According to DFT (r2SCAN), Tl3SeCl (No. 12) has a mean electronic relative permittivity of 8.741 and a long-wavelength refractive index (mean over directions) of 2.957.

At the DFT (PBEsol) level, ZnIr2Te4 (Fd-3m) (remark: doubtful) shows a mean electronic relative permittivity of 17.96, a mean lattice thermal conductivity at 300 K of 11.51 W/(m K), a mean lattice thermal conductivity at 300 K with a single isotope of each element of 11.73 W/(m K) and a long-wavelength refractive index (mean over directions) of 4.237.